Calculated properties

At the r2SCAN ΔSCF level, an O atom (neighbours Zn at 2.01 Å (which has 4 O), Zn at 2.02 Å (4 O), In at 2.17 Å (5 O), In at 2.36 Å (5 O); 2.58 Å from the defect) at an O vacancy (charge +2; the missing O was bonded to 2 In and 2 Zn; nearest metals In at 2.4 Å, In at 2.5 Å, Zn at 2.5 Å, Zn at 2.9 Å and Zn at 2.9 Å) in amorphous ternary oxide containing indium and zinc in a mole ratio of 1 to 3 (remark: not checked against measurements; a learned potential made the glass; without the cell's charged background, about 0.2 eV higher per unit of positive charge) shows a core-level O 1s binding-energy shift (relative to its element's mean in the defect-free film) of 0.54 eV. According to r2SCAN, an H atom (neighbours Ga at 1.54 Å (which has 3 O); nearest O at 2.73 and 2.85 Å) at interstitial H (charge -1; as H on metal; nearest metals Ga at 1.5 Å, Ga at 2.6 Å, Ga at 2.8 Å, Ga at 3.4 Å and Zn at 3.4 Å) in amorphous phase of In-Ga-Zn-O with 1:2:1 cation stoichiometry (remark: such values missed their lab check, which had only other elements; a learned potential made the glass; usually not the lowest form at this charge; includes a lasting rearrangement of the glass) has a quadrupole coupling C_Q of ²H of 0.082 MHz and a field-gradient asymmetry η of 0.03. According to r2SCAN ΔSCF on r2SCAN+rVV10 geometries, a C atom (in C4H12NSi; bonded to 3 H and C; one of 2 alike) of the adsorbed product of the step SiH2(NEt2)2 → SiH2(NEt2)* + NEt2* on bare (-111) surface of monoclinic HfO2 (0.76 nm⁻² coverage) (remark: not checked against measurements; the product may have lower forms) has a core-level C 1s binding-energy shift (relative to C bonded to 3 H and C in gaseous SiH2(NEt2)2) of 0.03 eV, an initial-state part of the C 1s shift (relative to C bonded to 3 H and C in gaseous SiH2(NEt2)2) of 1.15 eV and a final-state (screening) part of the C 1s shift (relative to C bonded to 3 H and C in gaseous SiH2(NEt2)2) of -1.12 eV. At the DD-PBE0 on HSE06 geometries level, the complex formed by Ga replacing In and N replacing O in c-indium(III) oxide (charge +3, spin 1, on the In site with 6 O at a mean 2.19 Å, about C1 symmetry, nucleus: In with 6 O at 2.09 to 2.44 Å, 3.3 Å from the atom with the most spin) (remark: the ground state is unsure; the isotropic part lacks core polarization) shows an isotropic ¹¹⁵In hyperfine coupling a of 12.8 MHz and an axial ¹¹⁵In hyperfine coupling b (A∥ = a + 2b) of 3.16 MHz. According to RPBE//r2SCAN+rVV10, a neutral Te atom on Si's site in adsorbate-free Si(001)-(2×1) (2.36 nm² supercell) (remark: r2SCAN+rVV10 missed its lab check; a structure isn't fully relaxed; its electronic state is in doubt; may include the trapping of the dopant's carrier) has a segregation energy from the ninth atomic layer to the third atomic layer (between the dimer rows) (negative if favourable) of -0.65 eV and a segregation energy from the ninth atomic layer to the fourth atomic layer (between the dimer rows) (negative if favourable) of -0.58 eV. According to PBEsol on HSE06 geometries, the complex formed by Ga replacing Hf and interstitial H in ordered Hf0.5Zr0.5O2 (Pc) (polar orthorhombic phase, Hf and Zr in alternate (001) planes, charge +1, spin 1/2, about C1 symmetry, nucleus: Zr with 7 O at 2.04 to 2.28 Å, 2.14 Å from the atom with the most spin) (remark: a lower, rearranged state exists; the sign means little, as η is near 1) has a quadrupole coupling eQVzz/h of ⁹¹Zr of 14.0 MHz. At the HISS level, Fe on Ga's site next to a vacancy of Ga in wurtzite GaN (P63mc) (net spin 3 μB at charge +1 and 2 μB at charge 0) (remark: the spin is unsure; may be a broken-symmetry spin state; such values missed their lab check) shows a vertical emission energy if radiative (electron capture at charge +1) of 2.21 eV, a vertical photoionization energy (electron release from charge 0) of 3.50 eV, a vertical emission energy if radiative (hole capture at charge 0) of 0.55 eV and a vertical photoionization energy (hole release from charge +1) of 1.85 eV. At the RPBE//rev-vdW-DF2 level, Ni(dmap) adsorbed on Ni/Si-terminated NiSi(111) precovered with 13.0 Si per nm² (1.54 nm² cell, dmap: 1-dimethylamino-2-propoxide) (remark: the same calculation in rev-vdW-DF2 missed its lab check on clean surfaces; the surface itself rearranges; the search may have missed a lower arrangement of the layer; the clean surface's cell may differ in width) shows a change in adsorption energy from the clean surface (positive if weaker) of -0.02 eV. According to PBEsol, perovskite BaTiO3 with 1 Sr for Ba and 1 Hf for Ti in 8 formula units (one quasi-random cell, stress-free, space group R3m) (remark: not checked against measurements) has a lowest zone-center optical phonon (40-atom cell, no LO-TO splitting) of 92 cm-1 and a highest zone-center optical phonon (40-atom cell, no LO-TO splitting) of 803 cm-1. According to r2SCAN, zinc atom replacing aluminum at the Σ3 [1-10](111) symmetric tilt grain boundary in RhAl of CsCl type (substitutional at the most open Al site, one solute per 0.61 nm²) (remark: not checked against measurements) has a segregation energy from a substitutional site in bulk RhAl (negative if bound) of -0.12 eV. According to r2SCAN+rVV10, monoclinic (P21/c) ZrO2 with Be on 3.12% of the cation sites and compensating vacancies on 1.56% of the O sites (clamped to the polar phase's (111) plane at +2% biaxial strain, in its own lowest orientation, one quasi-random Zr31BeO63 cell) (remark: not checked against measurements) has an energy relative to the polar Pca21 film of -20.3 meV per formula unit. According to r2SCAN+rVV10, a surface Ge atom (bonded to 3 Ge, and to C of the adsorbate; 0.6 Å below the adsorbate-free surface's top heavy atom) beside intact adsorbed CF3COOH on adsorbate-free Ge(100) with buckled Ge-Ge dimers in a p(2×2) arrangement (0.78 nm⁻² coverage) has a shortest bond length Ge-Ge of 2.43 Å, a longest bond length Ge-Ge of 2.46 Å and a bond length Ge-C (to the adsorbate) of 2.07 Å. At the r2SCAN level, an O atom (bonded to 2 In and 2 Zn; to 2 In and 1 Zn without the defect; 3.43 Å from the defect) at interstitial H (charge -1; as a hydroxyl; nearest metals Zn at 2.5 Å, Zn at 2.8 Å, In at 2.8 Å, In at 2.8 Å and Zn at 2.8 Å) in amorphous In-Ga-Zn oxide (In:Ga:Zn = 5:1:3) (remark: not checked against measurements; a learned potential made the glass; it may ionize in a larger cell; metals trap two of the electrons, and in HSE06 such forms are almost never as stable as charge +1; includes a lasting rearrangement of the glass; without the cell's charged background, about 0.2 eV higher per unit of positive charge; with the core hole its sign may differ) shows an initial-state O 1s binding-energy shift (relative to its element's mean in the defect-free film) of 0.49 eV and an initial-state O 1s binding-energy shift (relative to the same atom without the defect) of 0.78 eV. At the level of a mean-field microkinetic model on optB88-vdW//rev-vdW-DF2 (worse than guessing on published processes), thermal ALD of Ti5Si3 on Si/Ti-terminated Ti5Si3(0001) from Ti(C6H6)2, then SiH3N(CH3)2 (doses: 10 Pa for 2 s then 100 Pa for 10 s, with 5 s purges) (remark: this model missed its lab check; growth from the precursor alone may be false; the model has no sink for the precursor's carbon, so any that stays limits growth; no growth of Ti5Si3, with solid SiC favoured; that may be false, as this functional puts deposition too far uphill) shows a net Si growth per cycle (300 °C) of 0.00 atoms/nm², a net Ti growth per cycle (300 °C) of 0.00 atoms/nm², a net Si growth per cycle (400 °C) of 0.00 atoms/nm² and a net Ti growth per cycle (400 °C) of 0.00 atoms/nm². At the r2SCAN level, near-interface P_C in SiO2/4H-SiC (polar faces) (1.2 Å from the SiO2/4H-SiC(0001) interface (Si face, interface 1), on the SiC side, site bonded to 4 Si) (remark: one site in one model; shallow levels aren't counted) shows a stable charge across the gap of 4H-SiC of 1 e. According to rev-vdW-DF2, CH3O adsorbed on Ru(0001) precovered with 1.3 cod per nm² (1.59 nm² cell, cod: 1,5-cyclooctadiene) (remark: this method missed its lab check on clean surfaces) has a formation energy (against CH4(g), H2O(g) and H2(g)) of 0.47 eV.